Calculated properties

According to r2SCAN+rVV10 with HSE06 band edges, the Teᵢ defect in indium telluride In₂Te₃ (I4₁md) (in the growth environment that most promotes this defect) (remark: further charges may be stable) has a formation energy for EF in the middle of the band gap of 0.31 eV. At the r2SCAN level, a random alloy of Zr₃.₇₅Y₁.₂₅Si₃ (P6₃/mcm) shows an enthalpy of mixing of 60.8 meV/atom, a symmetric Margules parameter W of 0.519 eV per shared site, a theoretical density of 5.46 g cm⁻³ and a relative volume deviation from Vegard's law of -0.7 %. According to HSE06, Li on Nb's site in ferroelectric LiNbO3 (R3c) (remark: further charges may be stable) has a (+4/+1) CTL above the VBM of 0.83 eV, a (+4/+1) CTL below the CBM of 4.30 eV, a (+1/0) CTL above the VBM of 1.83 eV, a (+1/0) CTL below the CBM of 3.29 eV, a (0/-4) CTL above the VBM of 2.22 eV and a (0/-4) CTL below the CBM of 2.91 eV. According to r2SCAN, Ti4MoC4 (I4/m) has an E_form of -0.81 eV per atom. At the r2SCAN+rVV10 level, Ag2ZnSiTe4 (I-4) shows an E_form of -0.20 eV per atom. At the r2SCAN+rVV10 level, the sodium gallium uranium bromide NaGa₂UBr₈ (P2/m) shows a volume of 32.4 Å^3/atom. According to r2SCAN, the (100) Mg₂Si₂AsP₃ surface (C2) (half a plane of P termination above MgSi) has a specific surface energy of 1.20 J m-2. At the r2SCAN+U level, the (100) surface of CoNb2O6 (Pbcn) (ending in half a plane of Co over O) shows an energy of the lowest unoccupied surface state below the CBM of 0.23 eV and a direction-averaged surface stress (tensile positive) of -2.6 N/m. According to r2SCAN, the (101) facet of lanthanum hafnium nitride La₄HfN₅ (I4) (N termination above La) has a work function Φ of 1.62 eV. According to r2SCAN, the (011̄2) facet of zirconium ruthenium antimonide Zr₂Ru₃Sb₂ (R3m) (Ru termination above 2 Zr, from the bulk band edges) has an ionisation energy of 3.71 eV. At the r2SCAN level, the (001) facet of hafnium nickel antimonide Hf₃Ni₄Sb₄ (I4̄2m) (half a plane of Ni termination above HfSb₂) shows a work function Φ of 4.24 eV. At the PBE0 level, the La_Zr-La_Zr associate in monoclinic ZrO₂ (P2₁/c) (remark: the host may rearrange around La_Zr–La_Zr(0)) shows a complex binding energy (> 0 is attractive) for La_Zr⁰ + La_Zr⁰ ⇌ (La_Zr–La_Zr)⁰ of 0.86 eV. At the HSE06 level, the La_Hg defect in Cu₂HgSnSe₃S (Cm) shows a (+1/0) CTL above the VBM of 0.41 eV and a (+1/0) CTL below the CBM of 0.00 eV. At the r2SCAN level, a dilute Ag solute in Fe3C-type Pd₃Si (remark: it replaces Pd; with a chemical potential of -0.38 eV for the replaced atom) shows a solution energy relative to the elemental solute of 0.49 eV. According to r2SCAN, the (110) C15 TaCo₂ surface (Fd3̄m) (half a plane of Co termination above TaCo) has a work function Φ of 4.39 eV. At the r2SCAN+rVV10 with HSE06 band edges level, the Zn_Te defect in magnesium zinc telluride Mg₂ZnTe₃ (Cc) (4a site (0.38, 0.08, 0.14), most favorable growth conditions for the defect) shows an E_form at the VBM (q = +2) of 0.67 eV, an E_form at the VBM (q = +1) of 1.73 eV, an E_form at the VBM (q = 0) of 2.96 eV, an E_form at the VBM (q = -1) of 5.02 eV, an E_form at the VBM (q = -2) of 7.66 eV and an E_form at the VBM (q = -3) of 11.15 eV.